First-principles data

At the LDA level, ordered InTe0.5Se0.5 (R3m) shows a lowest q = 0 optical phonon frequency ν_opt (minus sign if imaginary) of 36.38 cm-1.
At the EAM (force field) level, CoAg2Cu (P2/m) shows a lowest q = 0 optical phonon frequency ν_opt (minus sign if imaginary) of 62.36 cm-1.
At the PBEsol level, CdZnSSe (R3m) shows a lowest q = 0 optical phonon frequency ν_opt (minus sign if imaginary) of 44.63 cm-1.
At the GFN1-xTB (tight binding) level, B20 cobalt monosilicide ((111) plane strained biaxially by +1.5%) shows a lowest q = 0 optical phonon frequency ν_opt (minus sign if imaginary) of 158.1 cm-1.
At the LDA level, MnLi2Sn (Fm-3m) shows a lowest q = 0 optical phonon frequency ν_opt (minus sign if imaginary) of 131.4 cm-1.
According to PET-OMAD-S (machine-learned potential), β-molybdenum disilicide (P6_222) has a lowest q = 0 optical phonon frequency ν_opt (minus sign if imaginary) of 183.8 cm-1.
At the PBEsol level, dhcp gold shows a lowest q = 0 optical phonon frequency ν_opt (minus sign if imaginary) of 30.89 cm-1.
Experiment gives Ga2S3 (γ, F-43m) at ambient pressure an electronic permittivity of 5.8 (298 K, infrared reflectivity). According to LDA, Ga2S3 (Imm2) (at 4 GPa) has a lowest q = 0 optical phonon frequency ν_opt (minus sign if imaginary) of 82.05 cm-1, an orientationally averaged electronic relative permittivity εr,∞ of 7.067 and a static refractive index n(0) averaged over directions of 2.659.